Computed values

α-cristobalite SiO$_2$(101) with a single-silanol density of 4.9 nm⁻², band of the O-H stretch of OH bonded to Hf (the 3rd highest in wavenumber of 3 such; one mode per cell) at the reacting site before the step Hf-O-H* + Hf(NMe2)4 → Hf-O-Hf(NMe2)3* + HNMe2 (earlier: HfCl4 binds at O-H and loses Cl as HCl, then H2O replaces the grafted group's Cl with OH, releasing HCl (three times)), cell area 1.6 nm² / rev-vdW-DF2 (remark: not checked against measurements) / infrared intensity (per cell, field normal to the surface) 19 km/mol
NH$_2$/NH-terminated β-Si$_3$N$_4$(0001) (6.0 NH$_2$ nm⁻², 6.0 NH nm⁻²), band of the symmetric N-H stretch of weakly hydrogen-bonded NH2 bonded to Si (3 modes per cell) at the reacting site before the step N-H* + RuCp2 → N-Ru(C5H5)* + CpH, cell area 1.5 nm² / r²SCAN+rVV10 (remark: not checked against measurements) / infrared intensity (per cell, field normal to the surface) 0.0 km/mol
otherwise H-covered Si(110), band of the Si-H stretch of SiH bonded to Ge and two Si (one mode per cell) beside the reacting site before the step AsH3(g) → AsH2* + H* (at two bonded surface atoms (bare Ge and bare Ge)), 1.3 nm² cell / GGA-PBEsol (remark: not checked against measurements) / infrared intensity (per cell, field normal to the surface) 6.7 km/mol